Formula & Case & Functional & Remark & Result \\
\hline
surface reaction Hf(NH3)Cl3_ads → Hf(NH2)Cl3_ads + H_ads on HfN(100), Hf/N termination & - & RPBE//rev-vdW-DF2 & this method puts whole depositions too far uphill & ΔE of reaction with adsorbates at infinite separation -1.54 eV \\
reaction TaCp2N* → TaCpN* + (Cp)* on N-terminated ε-TaN(10-11) & - & rev-vdW-DF2 & this method puts whole depositions too far uphill; an adsorbate's ring lies on the surface, and has nearly left its metal & ΔE of reaction with adsorbates at infinite separation -0.80 eV \\
β-Si3N4(0001) (NH2: 6.0 nm⁻², NH: 6.0 nm⁻²) & etch step (*N)SiF3 + H2S(g) → *NH + SiF3(SH)(g) (H2S breaking the last Si-N back bond; once the site has reacted with 2 HF; the site also has a dative bond), simulation box with 1.50 nm² in-plane area & rev-vdW-DF2//r2SCAN+rVV10 & not checked against measurements; other bonds change too; the reference surface relaxed to a lower form & E(separated products) − E(separated reactants) 0.33 eV; ΔE_rxn from isolated reactants to adsorbed products (before desorption) -0.41 eV; energy required to desorb the volatile reaction product 0.74 eV \\
conversion of adsorbed Rh(CH2CHCH2)3 and adsorbed oxygen into adsorbed Rh(CH2CHCH2)2(CH2CHCH) and adsorbed OH on Rh(111) & - & RPBE//rev-vdW-DF2 & this method puts whole depositions too far uphill & ΔE of reaction with adsorbates at infinite separation -1.08 eV \\
reaction Ru(CH2CHCHCH2)(PhEt)* + O* → Ru(CH2CHCHCH2)* + cyclo[C(CH2CH3)(O)CHCHCHCHCH]* on Ru(0001) & PhEt: ethylbenzene & rev-vdW-DF2 & this method puts whole depositions too far uphill; a bond is so stretched that an adsorbate may be little more than its pieces & ΔE of reaction with adsorbates at infinite separation 0.50 eV \\
cyclo[C(CH3)(SiI)CHCHCHCH]* + * → cyclo[C(CH3)(Si)CHCHCHCH]* + I* on Si-terminated ZrSi2(021), Miller indices referred to axes with c < a < b & - & rev-vdW-DF2 & not checked against measurements & ΔE of reaction with adsorbates at infinite separation -1.01 eV \\
β-phase PbF2(111) & ligand transfer F* + AlCl(CH3)2 → Cl* + AlF(CH3)2, which hands Cl to a top Pb atom (originally bonded to 7 F), periodic surface cell, 1.35 nm² in area & rev-vdW-DF2//r2SCAN+rVV10 & not checked against measurements; may include a rearrangement of the surface & E_rxn, isolated reactants to isolated products -0.13 eV \\
the reaction Si3H8* → SiH3SiH2* + SiH3* on Co/Si-terminated CoSi(100) precovered with 0.6 iPr-dad per nm² & 1.56 nm² cell, iPr-dad: 1,4-diisopropyl-1,4-diazabutadiene & RPBE//rev-vdW-DF2 & not checked against measurements; an adsorbate has partly split; an adsorbed state may be short-lived; it may split as it lands & ΔE of reaction with adsorbates at infinite separation -0.55 eV \\